Simulation summary

Crystal  Space group  Case  Theory  Remark  Result
hexagonal La2O3  P-3m1  point defect C_{La}, spin-polarized, total moment 1 μB at charge state -2 and 2 μB at charge state -3, not the lowest-energy structure but a metastable one at charge state -3  r2SCAN  it has rearranged away from the named sites; one charge is never the lowest (negative U); the same atoms are lower as another defect; such energies were too low in their lab check  vertical photoionization energy (electron release from charge -3) 0.98 eV
α-Al2O3  R-3c  Ga on Al's site next to interstitial H, net spin 0 μB at charge +1 and 1 μB at charge 0, in a metastable form at charge 0  HSE06  one charge is never the lowest (negative U); such energies were too low in their lab check  vertical photoionization energy (electron release from charge 0) 3.10 eV; vertical emission energy if radiative (hole capture at charge 0) 5.02 eV
alpha-quartz SiO2  -  (Zr_{Si}–O_{i}) defect complex, spin state with total moment 0 μB for defect charge 0 and 1 μB for defect charge -1  r2SCAN  a lower electronic state was found; such energies were too low in their lab check  vertical photoionization energy (electron release from charge -1) 6.13 eV; vertical emission energy if radiative (hole capture at charge -1) 0.48 eV
wurtzite AlN  P63mc  interstitial N, net spin 1 μB at charge -2 and 0 μB at charge -3  HSE06  one charge is never the lowest (negative U); such energies were too low in their lab check  vertical photoionization energy (electron release from charge -3) 2.80 eV; vertical emission energy if radiative (hole capture at charge -3) 2.80 eV